Simulation summary

Ba6AsTe2Br3 (C2/m) by r2SCAN+rVV10 → Bader volume averaged over Ba sites 30.7 Å³, Bader volume averaged over As sites 47.1 Å³, Bader volume averaged over Te sites 53.2 Å³, Bader volume averaged over Br sites 41.7 Å³
AgGe5Te6 (C2/m, monoclinic) by r2SCAN+rVV10 → Bader volume averaged over Ag sites 20.2 Å³, Bader volume averaged over Ge sites 19.7 Å³, Bader volume averaged over Te sites 31.5 Å³
Rb2PdTe2 (Immm, orthorhombic) by r2SCAN+rVV10 → Bader volume averaged over Rb sites 29.5 Å³, Bader volume averaged over Pd sites 25.7 Å³, Bader volume averaged over Te sites 44.1 Å³
Fe2Co (Cmcm, orthorhombic) by r2SCAN → Bader volume averaged over Fe sites 11.3 Å³, Bader volume averaged over Co sites 11.9 Å³
Rb2Mg3ScF12 (R-3m) by r2SCAN → Bader volume averaged over Rb sites 30.7 Å³, Bader volume averaged over Mg sites 4.3 Å³, Bader volume averaged over Sc sites 8.0 Å³, Bader volume averaged over F sites 16.2 Å³
Na2TiCl4 (Pbam, orthorhombic) by r2SCAN+U → Bader volume averaged over Na sites 9.6 Å³, Bader volume averaged over Ti sites 12.2 Å³, Bader volume averaged over Cl sites 31.6 Å³
HfCoCuIn (F-43m, cubic) by r2SCAN → Bader volume averaged over Hf sites 14.2 Å³, Bader volume averaged over Co sites 15.8 Å³, Bader volume averaged over Cu sites 15.1 Å³, Bader volume averaged over In sites 17.9 Å³
Ir2ZnSi (P4/mmm) by r2SCAN → Bader volume averaged over Ir sites 18.0 Å³, Bader volume averaged over Zn sites 10.6 Å³, Bader volume averaged over Si sites 6.8 Å³